{"compound": "Sc2Se3", "space_group": "P21/m", "system": "(010) surface, 13.3 Å film", "method": "hybrid DFT (HSE06)", "computed Eg^dir [eV]": 2.152, "experimental value": "bulk Sc2Se3 (Fddd): band gap 2.13 eV"}
{"compound": "Sr3Rh2Cu", "space_group": "R-3c", "method": "DFT (LDA)", "density of states within about 0.4 eV of the Fermi energy [states/eV per atom]": 0.648}
{"compound": "Sn4SbP2", "space_group": "R-3m", "method": "DFT (LDA)", "remark": "doubtful", "density of states within about 0.2 eV of the Fermi energy [states/eV per atom]": 0.381}
{"compound": "BaCaPtAl", "space_group": "R3m", "method": "r²SCAN+D3(BJ)-ATM+SOC", "enthalpy of formation [eV atom⁻¹]": -0.6}
{"compound": "Sr2Au2PAs", "space_group": "P-6m2", "system": "neutral Au vacancy (next to 3 As), 24-atom cell", "method": "r²SCANh", "remark": "doubtful", "total spin magnetic moment of the cell [μ_B]": 0.242, "maximum local spin moment [μ_B]": 0.011}
{"compound": "CuSeO4", "space_group": "Pnma", "system": "N substituting for O (1-fold site), 1 in 32", "method": "DFT-PBEsol", "length of lattice vector a [Å]": 8.885, "length of lattice vector b [Å]": 6.630, "lattice constant c [Å]": 4.962, "d_avg (doped site to nearest atom) [Å]": 1.780, "lattice volume change on a per-atom basis [%]": -0.843}
{"compound": "PdNi3Ti2Si2Ge2", "space_group": "C2", "method": "DFT (r2SCAN)", "crystallographic density Dx [g/cm³]": 6.909, "⟨dNN⟩ [Å]": 2.362, "length of lattice vector a [Å]": 5.223, "length of lattice vector b [Å]": 10.22, "lattice constant c [Å]": 5.219, "conventional unit-cell parameter β [deg]": 91.20}
{"compound": "GaZnScCa(110) surface", "space_group": "F-43m", "system": "7.3 Å thin film", "method": "r²SCAN+SOC", "remark": "doubtful: it includes the strain energy of another functional's geometry", "surface energy per unit area [J/m²]": 1.0}
{"compound": "ScRhCu2", "space_group": "I4/mmm", "method": "DFT-PBEsol", "remark": "without LO-TO splitting", "ω_max(Γ) [cm⁻¹]": 261}
{"compound": "C40 vanadium disilicide(11-20) surface", "space_group": "P6222", "system": "7.5 Å thin film", "method": "r²SCAN+D3(BJ)", "density of states within about 0.2 eV of the Fermi energy [states/eV per atom]": 0.612}
{"compound": "ordered Hf0.25Zr0.75S2", "space_group": "R-3m", "method": "DFT (LDA)", "frequency of the lowest Γ-point optical mode (negative values denote imaginary frequencies) [cm⁻¹]": 49.89}
{"compound": "CuTi4Se8", "space_group": "I-4m2", "system": "neutral N in an interstitial position (N(i)), 26-atom host supercell, chemical potentials taken from the elemental phases", "method": "DFT (r2SCAN)", "E_f [eV]": 0.9}
{"compound": "ordered ScTe0.25Se0.75", "space_group": "Pmmm", "system": "neutral Se vacancy (V(Se)) (site 1 of 2), supercell size: 32 atoms", "method": "r²SCAN+rVV10", "density of states within about 0.4 eV of the Fermi energy [states/eV per atom]": 0.656}
{"compound": "Pb6S2Se3Te", "space_group": "P3m1", "system": "Br on the Se site (Br(Se)) (site 1 of 3), site fraction 1/12", "method": "DFT (r2SCAN)", "length of lattice vector a [Å]": 4.373, "lattice constant c [Å]": 21.39, "average of the 6 shortest interatomic distances from the doping site [Å]": 3.230, "lattice volume change on a per-atom basis [%]": 0.629}
{"compound": "HfZrO2Se2", "space_group": "Pmm2", "system": "neutral Zr-on-Hf antisite, 24-atom cell", "method": "rSCAN", "computed largest gap near EF [eV]": 1.087, "computed highest occupied to lowest unoccupied eigenvalue gap [eV]": 1.087}
{"compound": "ScLu3C2F4", "space_group": "Cm", "method": "hybrid DFT (HSE06)", "Debye temperature from elastic constants [K]": 379.3}